First-principles data

GGA-PBEsol gives ordered Ta₀.₇₅Nb₀.₂₅Co₂ (R3m, #160) a net magnetic moment μ of 0.1 μB per atom.

GGA-PBE gives VO₂(B) (C2/m, #12) (+2.25% shear strain between [010] and [100]) a net magnetic moment μ of 0.3 μB per atom.

GGA-PBE predicts that V₆Ni₁₆GeSi₆ (Fm3̄m, #225) has a net magnetic moment μ of 0.3 μB per atom.

HSE predicts that chromium iodide (CrI₂) (P2₁, #4) (+4.5% biaxial strain in the (010) plane, other dimensions held) has a net magnetic moment μ of 0.0 μB per atom.

MS2 predicts that zirconium iron boride (Zr₂FeB₂) (P4/mbm, #127) has a net magnetic moment μ of 0.0 μB per atom.

r²SCAN+rVV10 gives intermetallic FeCu₃ (P4/mmm, #123) a net magnetic moment μ of 0.0 μB per atom.

rev-vdW-DF2 predicts that vanadium ruthenium nickel silicide (VRuNiSi) (I4̄m2, #119) (at 16 GPa) has a net magnetic moment μ of 0.3 μB per atom.

GGA-PBEsol gives K6MnO4 (P63mc) a net magnetic moment μ of 0.5 μB per atom.

r²SCAN gives Cr₂Sb₂Al₂O₉ (Pbam, #55) a net magnetic moment μ of 0.0 μB per atom.

DFT-LDA predicts that Hf4Zr3Mn (Pmm2) (+2.25% shear strain between [001] and [010]) has a net magnetic moment μ of 0.4 μB per atom.

GGA-PBE predicts that intermetallic RuCo (C2/m, #12) (+2.25% uniaxial strain along [010], other dimensions held) has a net magnetic moment μ of 0.6 μB per atom.

AM05 gives LiSrTiH6 (F-43m) (-2% uniaxial strain along [111]) a net magnetic moment μ of 0.1 μB per atom.